First-principles data

We ran PET-OMat-S (machine-learned potential) on TaNbP2 (P1) and found that its B0 is 198 GPa. We ran PET-OMat-S (machine-learned potential) on BaTi2HfO6 (P4/mmm) and found that its B0 is 166 GPa.